Simulation summary

When Hf(NMe2)4 adsorbed on bare Ge(100), with buckled dimers (p(2×2)) (molecular adsorption, coverage 0.78 nm⁻²) is calculated with r²SCAN+rVV10, the shortest bond from adsorbate Hf to surface Ge is 3.10 Å, the shortest bond from adsorbate N to surface Ge is 2.02 Å, the largest Δd(Hf-N) on adsorption is 0.292 Å, the largest Δd(C-N) on adsorption is 0.031 Å and the largest Δd(C-H) on adsorption is -0.010 Å.